{"formula": "polar orthorhombic (Pca21) ZrO2 with La on 6.25% of the cation sites and compensating vacancies on 1.56% of the O sites", "case": "(111) film at -1% biaxial strain, one quasi-random Zr30La2O63 cell, uniform polarization reversal with the polar and spacer layers swapping roles", "xc": "GGA-PBEsol", "remark": "the same calculation in r2SCAN+rVV10 missed its lab check; real films switch at far lower fields", "intrinsic Ec from the steepest slope of the path (forward) [MV/cm]": 5.6, "intrinsic coercive field from max. dE/dP along the path, backward switching [MV/cm]": 2.8}
{"formula": "amorphous indium gallium zinc oxide with an atomic ratio of In:Ga:Zn = 1:4:1", "case": "O atom (bonded to 3 Ga at 1.84 to 1.91 Å) (the highest in coupling of 3 such), pristine structure from quench run 4", "xc": "LAK on r2SCAN geometries", "remark": "such values missed their lab check; a learned potential made the glass", "C_Q(¹⁷O) [MHz]": 5.97}
{"formula": "monolayer SnGeSSe in the SnS structure (Ge, S above, Sn, Se below)", "case": "with the polar displacement along the diagonal, on its own relaxed lattice", "xc": "GGA-PBEsol", "remark": "not checked against measurements", "energy referenced to the polar state [meV per 4-atom cell]": 30.42}
{"formula": "Si(100)-(2×1), with one F on each dimer atom", "case": "Cl atom (bonded to Al; Cl-Al 2.12 Å; one of 2 alike) of intact adsorbed AlCl3, coverage 0.85 per nm²", "xc": "PBEsol ΔSCF on r2SCAN+rVV10 geometries", "remark": "its lab check passed, but had no case like this; at best metastable, as a reacted form is lower", "Cl 2p3/2 binding energy (referenced to the vacuum level of the adsorbate-free surface, calibrated to one measured line) [eV]": 204.91}
{"formula": "HfO2 on SiO2/Si(001)", "case": "Si dangling bond (backed by two Si and one O) with P in place of the Si (charge 0; 0.4 Å into the Si from the Si/SiO2 interface at the channel's lower face; nearest its centre are P at 0.0 Å, O at 1.6 Å and Si at 2.3 Å) in a stack", "xc": "PBEsol on HSE06 geometries", "remark": "atoms' shifts narrowly missed their lab check; one small model of the interface", "O 1s ΔBE due to the defect (initial state, single atom, r = 1.6 Å from the defect centre) [eV]": 0.41, "defect-induced initial-state Si 2p binding-energy shift averaged over 2 atoms 2.3 Å from the defect center [eV]": 0.28, "Si 2p ΔBE due to the defect (initial state, single atom, r = 3.2 Å from the defect centre) [eV]": 0.11, "defect-induced initial-state Si 2p binding-energy shift averaged over 2 atoms 3.8 Å from the defect center [eV]": -0.01, "defect-induced initial-state Si 2p binding-energy shift averaged over 2 atoms 3.9 Å from the defect center (lower-valued of 2 site types at that distance) [eV]": 0.00, "defect-induced initial-state Si 2p binding-energy shift for one atom 3.9 Å from the defect center (higher-valued of 2 site types at that distance) [eV]": 0.04}
{"formula": "interstitial H atom near the interface of Al2SiO5 with GaN(0001)", "case": "depth 0.3 Å in GaN from interface 2 (N-polar (000-1) GaN/Al2SiO5), q = +1: bonded to 1 N, q = -1: bonded to 1 Si", "xc": "HSE06", "remark": "one site in one model; one charge is only metastable; the H stays a proton, with its electrons on the stack's own atoms; this method missed its lab check; includes rebonding", "vertical charge transition level above the GaN VBM (charge 0 → +1) [eV]": 1.52, "E_relax after vertical transition (0 → +1) [eV]": 2.26, "mass-weighted displacement ΔQ between charge states +1 and 0 [amu^½ Å]": 9.7}
{"formula": "the reactant complex of the gas-phase protolysis RhCl2I + HI → RhClI2 + HCl", "case": "triplet", "xc": "ωB97X-D3(BJ)", "d(Rh–Cl) for the bond broken by the reaction [Å]": 2.25, "Mayer bond index of the Rh-Cl bond that the reaction cleaves": 0.93, "d(H–I) for the bond broken by the reaction [Å]": 1.61, "Mayer bond index of the H-I bond that the reaction cleaves": 0.95, "distance between the Rh and I atoms that become bonded in the reaction [Å]": 2.65, "Mayer bond order for the rhodium–iodine bond established in the course of the reaction": 0.54}
{"formula": "HfSiO4", "sg": "I4_1/amd, no. 141", "case": "Ni dopant on a Hf site (Ni_Hf), charge -1, spin 3/2, about Cs symmetry, nucleus: O with 1 Si at 1.62 Å, 1 Ni at 1.99 Å and 1 Hf at 2.20 Å, 1.99 Å from the atom with the most spin", "xc": "HSE06", "¹⁷O A-tensor eigenvalue of smallest magnitude [MHz]": -20.8, "principal component of A(¹⁷O) with the second-largest magnitude [MHz]": -21.1, "principal component of A(¹⁷O) with the largest absolute value [MHz]": -36.3, "core correction A1c to the ¹⁷O Fermi-contact hyperfine coupling [MHz]": 3.32}
{"formula": "shorted thin-film capacitor of wurtzite-structured ZnO(0001) with Hf-terminated HfN(111) as top and bottom electrodes", "case": "monodomain film 8 cation layers thick, rock-salt-type HfN strained into registry with it", "xc": "r2SCAN+rVV10", "remark": "this method missed its lab check; an interface reacted; sensitive to the k-mesh; a band edge is near the Fermi level in r2SCAN+rVV10, so carriers may spill into the film; includes any change in the interface's bonding", "change in the interfacial barrier EC − EF on ferroelectric switching (P away from minus toward the electrode) [eV]": 0.17, "screening length λ_eff [Å]": 0.009}
{"formula": "hydroxyl-covered monoclinic HfO2(-111) with OH densities of 2.3 nm⁻² (terminal) and 2.3 nm⁻² (bridging)", "case": "C atom (bonded to H, 2 C and Hf; one of 10 alike) of intact adsorbed HfCp2Me2, at a coverage of 0.76/nm²", "xc": "r2SCAN on r2SCAN+rVV10 geometries", "initial-state Bader charge of C (no core hole) [e]": -0.19, "QTAIM charge of C in the presence of the core hole, including the hole's charge [e]": -1.28, "adsorbate's uptake of Bader electrons in response to core ionisation (overstates the charge transfer)": 0.09, "initial-state C 1s CLS range over like atoms (max − min) [eV]": 0.41}
{"formula": "rutile GeO2", "sg": "P4_2/mnm, no. 136", "case": "Cd dopant on a Ge site (Cd_Ge), N↑ − N↓ equivalent to 1 μB at q = -1 and 0 μB at q = -2", "xc": "r2SCAN + one-dimensional multiphonon theory with HSE06 coupling", "remark": "from an extrapolated curve; other routes probably dominate; such values missed their lab check badly, and real capture can be far faster", "hole-capture cross section of the -2 charge state at room temperature, direct multiphonon process [cm²]": 4.3e-20}
{"formula": "In2O3 in the amorphous state", "case": "O atom (bonded to 4 In; 3.42 Å from the defect) at an O vacancy with one H 3.8 Å away (charge -1; as H on metal; the missing O was bonded to 3 In; the metals nearest to the vacant site are In at 1.8 Å, In at 1.9 Å, In at 2.2 Å, In at 3.5 Å and In at 3.5 Å)", "xc": "r²SCAN", "remark": "such values missed their lab check; a learned potential made the glass; it may ionize in a larger cell; metals trap two of the electrons, and in HSE06 such forms are almost never as stable as charge +1", "C_Q(¹⁷O) [MHz]": 1.52, "ηQ": 0.56}